First-principles data

- CsMnH3 (cesium manganese hydride) (space group P6_3/mmc): r²SCAN with independent particles and HSE06's gap, where absorption reaches 1 per μm (remark: by direct transitions alone, 0.28 eV above the indirect gap) threshold energy hν for an absorption coefficient of 1 per micron 2.92 eV
- YAlN2 (space group Pna21): r²SCAN with independent particles and HSE06's gap, where absorption reaches 1 per μm (remark: by direct transitions alone, 0.57 eV above the indirect gap) threshold energy hν for an absorption coefficient of 1 per micron 4.08 eV
- orthorhombic Gd2TiO5: r²SCAN+U with independent particles and r²SCAN+U's gap, where absorption reaches 1 per μm (remark: by direct transitions alone, 0.18 eV above the indirect gap) threshold energy hν for an absorption coefficient of 1 per micron 4.11 eV
- tetragonal germanium dioxide, gap: HSE06, wavelength: 589, thickness: 500: r²SCAN with independent particles and HSE06's gap, where absorption reaches 1 per μm (remark: 0.83 eV above the gap) threshold energy hν for an absorption coefficient of 1 per micron 4.65 eV
- CaAl2Si2-type BaMg2As2: r²SCAN with independent particles and HSE06's gap, where absorption reaches 1 per μm (remark: by direct transitions alone, 0.56 eV above the indirect gap) threshold energy hν for an absorption coefficient of 1 per micron 2.23 eV
- Ca2TiWO6 (calcium titanium tungsten oxide) (space group P2_1/c), gap: HSE06, wavelength: 470, thickness: 500: r²SCAN+U with independent particles and HSE06's gap, where absorption reaches 1 per μm (remark: by direct transitions alone, 0.64 eV above the indirect gap) threshold energy hν for an absorption coefficient of 1 per micron 1.21 eV
- Cu2CdO4 (copper cadmium oxide) (space group I4_1/a): r²SCAN with independent particles and HSE06's gap, where absorption reaches 1 per μm (remark: 0.31 eV above the gap) threshold energy hν for an absorption coefficient of 1 per micron 2.06 eV
- Mg3CdTe4 (space group P-43m): an independent-particle absorption spectrum (r²SCAN+rVV10, shifted to HSE06's gap) threshold energy hν for an absorption coefficient of 1 per micron 2.78 eV, Δn(ω→0) in the IPA 0.000, spread in the absorption edge across light polarizations 0.00 eV, n(0) (IPA) 2.36, high-frequency dielectric constant ε_∞ in the independent-particle approximation 5.56, calculated absorption onset relative to the band gap 0.03 eV